Calculated properties

Crystal; Case; Theory; Remark; Result
Ru(0001) (clean) vs. a-HfO2 (6.7 OH nm⁻²); "initial uptake of (cyclopentadienyl)tris(dimethylamido)hafnium after the inhibitor (dimethylamino)trimethylsilane (100 Pa; a layer with a one-molecule gap in each cell wherever it stays), under 10 Pa of precursor"; transition-state theory on optB88-vdW//r2SCAN+rVV10 (no better than guessing on published processes); "r2SCAN+rVV10 missed its lab check on sticking probabilities; first steps on ideal surfaces, not a film's selectivity; one patch of a glass that a learned potential made; this approach missed its lab check on selectivity; uptake on HfO2 is rough"; log10 of the ratio of the uptake rate on Ru(0001) to that on HfO2 at 250 °C 5.6
gas-phase dissociative electron attachment e⁻ + 2-C5F8 → CF3CFCCCF3 + F⁻; parent molecule: octafluoro-2-pentyne; PBE0-D3(BJ)//ωB97X-D3(BJ); not checked against measurements; thermochemical reaction threshold ΔE(0 K) 0.95 eV